wurtzite Al0.75Sc0.25N:Zr with 6.25% cation-site substitution and 2.08% of cation sites vacant for charge compensation (film orientation (0001), -3% biaxial strain, Al32Sc12Zr3N48 simulation cell, one quasi-random structure) was studied in LDA (remark: not checked against measurements), where its √(C_33^D/ρ) equals 8.78 km/s.
Within RPBE ΔSCF on r²SCAN+rVV10 geometries, an O atom (in Cl3MoO; bonded to Mo, and to Cu of the surface) of reacted MoOCl4 (split into Cl3MoO (on Cu) and Cl (on Cu)) on bare Cu(111) (coverage 1.14 per nm²) (remark: not checked against measurements; other products may be lower) is found to have a BE(O 1s) + Φ(adsorbate-free surface) − BE(O 1s, O bonded to Mo in MoOCl4 gas) of -3.66 eV.
Within optB88-vdW//rev-vdW-DF2, CH3CH2O adsorbed on Rh(111) (remark: the same calculation in rev-vdW-DF2 missed its lab check) is found to have a formation energy w.r.t. CH4(g) + H2O(g) + H2(g) of 1.10 eV.
A Cl atom (in Cl4Ta; bonded to Ta, and to 2 Mo of the surface) of reacted TaCl5 (split into Cl4Ta (on Mo and O) and Cl (on Mo)) on Mo(110) slab with a p(2×1) array of O adatoms in threefold-coordinated hollows (½ monolayer) (at a coverage of 0.89/nm²) was studied in PBEsol ΔSCF on r²SCAN+rVV10 geometries (remark: its lab check passed, but had no case like this; other products may be lower), where its Cl 2p3/2 BE (vs. E_F, one-point calibration to experiment) equals 199.03 eV.
Within CCSD(T)//ωB97X-D3(BJ), the process SnCl2Br2(g) + e⁻ → SnClBr2(g) + Cl⁺(g) + 2e⁻ (remark: not checked against measurements) is found to have a thermochemical threshold E_th(0 K) of 16.43 eV.
Within harmonic transition-state theory on optB88-vdW//rev-vdW-DF2, Ti(C6H6)(NH3)* → Ti(C6H6)* + NH3* on N/Ti-terminated TiN(100) (remark: the same calculation in rev-vdW-DF2 missed its lab check on barriers; the saddle has no imaginary mode on a rigid slab) is found to have a log10(k_1/s⁻¹), forward step, T = 200 °C of 10.1, a log10(k_1/s⁻¹), forward step, T = 300 °C of 10.5, a log10(k_1/s⁻¹), forward step, T = 400 °C of 10.8 and a log₁₀(k_−1/s⁻¹), reverse step, per site with θ = 1 for each reacting adsorbate, T = 300 °C of 10.3.
Within HISS, self-trapped holes (a peroxide at charge +2) in amorphous In-Ga-Zn oxide (In:Ga:Zn = 2:1:2) (on atoms within a few Å of an O site at the top of the valence band, originally bonded to Zn at 1.98 Å, In at 2.13 Å, In at 2.14 Å) (remark: a learned potential made the glass; not checked against measurements, and a related check on crystals missed; a single hole may be bound too weakly; one site in one model; includes a lasting rearrangement of the glass) is found to have a transition level ε(+2/+1) measured down from the CBM of 1.12 eV, a transition level ε(+1/0) measured down from the CBM of 1.91 eV, a transition level ε(+2/+1) measured from the VBM of 2.21 eV and a transition level ε(+1/0) measured from the VBM of 1.41 eV.
Within HSE06 ΔSCF on r²SCAN+rVV10 geometries, a Zr atom (in a molecule with no bond to the surface; bonded to 4 N) of intact adsorbed Zr(NEtMe)4 on amorphous SiO2 bearing 4.1 OH groups per square nanometer (at a coverage of 0.69/nm²) (remark: not checked against measurements; one small patch, and a learned potential made the glass; the surface is metastable, as it has a lower form; at best metastable, as a reacted form is lower; less sure for a transition metal in a compound) is found to have a core-level Zr 3d5/2 binding-energy shift (relative to Zr bonded to 4 N in gaseous Zr(NEtMe)4) of 0.87 eV.
The reaction [C6H6N]* + Hf(MeCp)2Me2 → Me* + [C6H6N]Hf(MeCp)2Me (Hf(MeCp)2Me2 = dimethylbis(methylcyclopentadienyl)hafnium) at a full inhibitor layer of aniline (bound by aniline + OH* → C6H6N* + H2O; 4.2 per nm²) on amorphous HfO2 surface bearing 6.7 OH groups per nm² (cell footprint 1.19 nm²) was studied in ωB97M-V//r²SCAN+rVV10 (remark: not checked against measurements; a higher saddle may lie on the way; crowded by its periodic images; from a constrained structure, not a true saddle; one patch of a glass that a learned potential made), where its reaction barrier from the adsorbed state equals 2.10 eV.
Within transition-state theory with Eckart tunneling on r²SCAN-D4//ωB97X-D3(BJ), the homogeneous gas reaction in which Co(CO)2(NO) oxidatively adds Si2H6 to afford Co(SiH3)2(CO)2(NO) (remark: the same calculation in ωB97M-V missed its lab check on rates; spin-contaminated; overstated, as the saddle lies below the reactants; may be far slower at low pressure) is found to have a log₁₀[k_∞(100 °C)/(cm³ molec⁻¹ s⁻¹)] of -10.9, a log₁₀[k_∞(200 °C)/(cm³ molec⁻¹ s⁻¹)] of -11.7, a log₁₀[k_∞(300 °C)/(cm³ molec⁻¹ s⁻¹)] of -12.2 and a log₁₀[k_∞(400 °C)/(cm³ molec⁻¹ s⁻¹)] of -12.6.
Within r²SCAN, Cl-segregated Rh(111)/Ti(0001) coincidence interface (one solute per 1.00 nm² of interface, lattice-matched at 16:13 surface cells with a 13.9° twist, mismatch strain of 1.6% and 1.6% taken up by Ti) (remark: not checked against measurements; an idealized interface, with no sites tried inside the Ti; a lower, rearranged form isn't counted; the conductor would break within itself first) is found to have a FS segregation energy on the Ti side of the fracture (reference: substitutional solute in bulk Rh, negative = bound) of -6.55 eV.
Within transition-state theory on HSE06-D3(BJ)//r²SCAN+rVV10, the reaction MoO2Cl2 → MoO2Cl* + Cl* at a full inhibitor layer of aniline (bound by aniline → aniline*; 0.9 per nm²) on amorphous Al2O3 with 7.2 × 10¹⁴ F atoms/cm² (1.11 nm² supercell, gas pressure 10 Pa) (remark: not checked against measurements; from a constrained structure, not a true saddle; one patch of a glass that a learned potential made; the constraint may raise the top; the slab has a lower form; with estimated vibrations) is found to have an Arrhenius activation energy of the reaction from the adsorbed state at 400 °C of 0.69 eV, a decadic logarithm of the rate coefficient in s⁻¹ for reaction out of the adsorbed state at 400 °C of 8.1 and a log10 of the site-normalized forward reaction rate in s⁻¹ at 400 °C, treating the reaction as irreversible of 2.7.